First-principles data

compound	symmetry	case	method	remark	result
Al3O3N	R-3m	interstitial N, in the growth that favours it most	r2SCAN with HSE06 band edges	further charges may be stable	formation energy in the +3 charge state with the Fermi level at the valence band maximum 2.10 eV; formation energy in the +2 charge state with the Fermi level at the valence band maximum 2.48 eV; formation energy in the +1 charge state with the Fermi level at the valence band maximum 3.61 eV; formation energy in the 0 charge state with the Fermi level at the valence band maximum 6.13 eV; formation energy in the -1 charge state with the Fermi level at the valence band maximum 9.46 eV; formation energy in the -2 charge state with the Fermi level at the valence band maximum 13.56 eV
YTaS$_{4}$	C2/c	-	r2SCAN+rVV10	-	energy per unit area required to peel a layer from the bulk 17.1 meV Å⁻²; exfoliation energy per atom 55 meV atom⁻¹; single-layer ionisation potential 6.74 eV